Simulation summary

compound & symmetry & system & method & minimum site-exchange energy of two unlike atoms [eV] \\
\hline
tetragonal SrPdSnSe2S2 & P4/nbm, no. 125 & elements: metals & r2SCAN meta-GGA & 1.68 \\